Simulation summary

* MgCdTeSe (space group P4mm), 2 + 2 superlattice: r²SCAN formation energy -0.83 eV per atom
* Sc<sub>4</sub>Co<sub>3</sub>Ga (space group P4/mmm): GGA-PBEsol density of states within about 0.4 eV of the Fermi level 0.543 states/eV per atom, spin polarisation near the Fermi level 10.83 %, largest spin moment on one atom 0.502 μB, magnetocrystalline anisotropy (positive for an easy axis) 0.001 meV/atom, magnetocrystalline anisotropy per volume (positive for an easy axis) 0.014 MJ/m³, orbital moment of the most magnetic element 0.017 μB